Calculated properties

At the GGA-PBEsol level, Cu2FrLiNa2P2 (No. 12) shows a min. P–1NN distance of 2.223 Å and a longest P bond length in the first coordination shell of 2.462 Å.
At the r²SCAN level, AlGa2P3 (No. 8) shows a min. P–1NN distance of 2.358 Å and a longest P bond length in the first coordination shell of 2.376 Å.
According to r²SCAN, CuLa2OP2 (No. 12) has a min. P–1NN distance of 2.217 Å and a longest P bond length in the first coordination shell of 2.332 Å.
At the r2SCAN+D3(BJ) level, C2H9N4Te4P (No. 9) shows a min. P–1NN distance of 1.415 Å and a longest P bond length in the first coordination shell of 1.415 Å.